DFT results

When KV2O4(IO3)3 (Ima2) is calculated with HSE06+D3, the computed bandgap energy is 2.74 eV.